Q: What does DD-RSH-CAM give for Ir on Sc's site in ScAl7N8 (Cm) (an ordered alloy)?
A: The d_min(Ir–N), q = +3 is 1.84 Å, the Ir off-site displacement, q = +3 is 0.07 Å, the d_min(Ir–N), q = +2 is 1.90 Å, the Ir off-site displacement, q = +2 is 0.10 Å, the d_min(Ir–N), q = +1 is 1.96 Å and the Ir off-site displacement, q = +1 is 0.14 Å.